[transition-state theory on RPBE//r2SCAN+rVV10] β-Si3N4(0001) with 6.0 NH2 and 6.0 NH per nm², reaction N-H* + TiF4 → N-TiF3* + HF (first ligand exchange), 1.50 nm² cell (remark: r2SCAN+rVV10 missed its lab check on barriers; the products lie above the transition state): log10 of the reaction rate per free site (s⁻¹) from the gas phase at 1 Torr and 200 °C = -9.0, log10 of the reaction rate per free site (s⁻¹) from the gas phase at 1 Torr and 300 °C = -7.2, log10 of the reaction rate per free site (s⁻¹) from the gas phase at 1 Torr and 400 °C = -5.8
[transition-state theory on HSE06-D3(BJ)//r2SCAN+rVV10 with a ωB97M-V cluster correction] amorphous SiO₂ surface with 4.1 OH groups per square nanometer, reaction (O)2BCl* + H2O → (O)2B(OH)* + HCl (co-reactant's ligand exchange; following O-H* + BCl3 → O-BCl2* + HCl and then O-H* + O-BCl2* → (O)2BCl* + HCl; the grafted B is bonded to two O of the surface), lateral cell size 1.45 nm² (remark: r2SCAN+rVV10 missed its lab check on barriers; one patch of a glass that a learned potential made): log10 of the reaction rate per free site (s⁻¹) from the gas phase at 1 Torr and 100 °C = -1.0, log10 of the reaction rate per free site (s⁻¹) from the gas phase at 1 Torr and 200 °C = -0.7, log10 of the reaction rate per free site (s⁻¹) from the gas phase at 1 Torr and 300 °C = -0.5, log10 of the reaction rate per free site (s⁻¹) from the gas phase at 1 Torr and 400 °C = -0.4, decadic logarithm of the unimolecular rate constant (s⁻¹) for reaction of the adsorbed complex at 100 °C = 6.4, decadic logarithm of the unimolecular rate constant (s⁻¹) for reaction of the adsorbed complex at 200 °C = 7.6